{"compound": "gas-phase ion-pair dissociation e⁻ + CrOF3 → CrF3⁺ + O⁻ + e⁻", "method": "CCSD(T)//ωB97X-D3(BJ)", "remark": "not checked against measurements; some of this molecule's thresholds have a large triples correction", "minimum energy thermochemically required for the reaction at 0 K [eV]": 14.21}
{"compound": "the gas-phase dissociative ionization e⁻ + FeOBr → FeBr⁺ + O + 2 e⁻", "method": "B2GP-PLYP-D3(BJ)//ωB97X-D3(BJ)", "remark": "not checked against measurements", "minimum energy thermochemically required for the reaction at 0 K [eV]": 12.53}
{"compound": "gas-phase dissociative ionization e⁻ + BMe2(iPr) → BMe2 + iPr⁺ + 2 e⁻", "method": "CCSD(T)//ωB97X-D3(BJ)", "remark": "not checked against measurements", "minimum energy thermochemically required for the reaction at 0 K [eV]": 11.53}
{"compound": "the gas-phase dissociative ionization e⁻ + GeH2 → GeH⁺ + H + 2 e⁻", "method": "r2SCAN-D4//ωB97X-D3(BJ)", "remark": "not checked against measurements", "minimum energy thermochemically required for the reaction at 0 K [eV]": 10.84}
{"compound": "gas-phase dissociative electron attachment e⁻ + MoO2MeCl → MoO2Me⁻ + Cl", "method": "r2SCAN-D4//ωB97X-D3(BJ)", "remark": "not checked against measurements; a ground state's spin is unsure", "minimum energy thermochemically required for the reaction at 0 K [eV]": 2.91}
{"compound": "gas-phase dissociative electron attachment e⁻ + GaH2(SiMe3) → GaH2⁻ + SiMe3", "method": "CCSD(T)//ωB97X-D3(BJ)", "remark": "not checked against measurements", "minimum energy thermochemically required for the reaction at 0 K [eV]": 1.79}
{"compound": "CrO2 + Br⁻ channel of DEA to gaseous CrO2Br", "method": "B2GP-PLYP-D3(BJ)//ωB97X-D3(BJ)", "remark": "not checked against measurements; spin-contaminated", "minimum energy thermochemically required for the reaction at 0 K [eV]": 0.28}
{"compound": "dissociative electron capture by gaseous NiCl2(NH3) to give NiCl(NH3)⁻ and atomic chlorine", "method": "r2SCAN-D4//ωB97X-D3(BJ)", "remark": "not checked against measurements; a ground state's spin is unsure", "minimum energy thermochemically required for the reaction at 0 K [eV]": 3.03}
{"compound": "dissociative electron capture by gaseous RuO2H to give Ru(O)H⁻ and atomic oxygen", "method": "ωB97M-V//ωB97X-D3(BJ)", "remark": "not checked against measurements; unsure, as CCSD(T) disagrees; a ground state's spin is unsure", "minimum energy thermochemically required for the reaction at 0 K [eV]": 3.50}
{"compound": "Pt(CO)2⁻ formation from gaseous Pt(CO)2(NH3) by electron-induced dipolar dissociation with loss of NH3⁺", "method": "CCSD(T)//ωB97X-D3(BJ)", "remark": "not checked against measurements", "minimum energy thermochemically required for the reaction at 0 K [eV]": 9.67}
{"compound": "the gas-phase ion-pair formation e⁻ + SO2H2 → S(O)H2⁺ + O⁻ + e⁻", "method": "r2SCAN-D4//ωB97X-D3(BJ)", "remark": "not checked against measurements", "minimum energy thermochemically required for the reaction at 0 K [eV]": 12.88}
{"compound": "gas-phase dissociative electron attachment e⁻ + Hacnac → acnac + H⁻", "system": "parent molecule: 4-methylamino-3-penten-2-one, acnac: the neutral radical of the 4-methylamino-3-penten-2-onato ligand", "method": "PBE0-D3(BJ)//ωB97X-D3(BJ)", "remark": "not checked against measurements", "minimum energy thermochemically required for the reaction at 0 K [eV]": 3.42}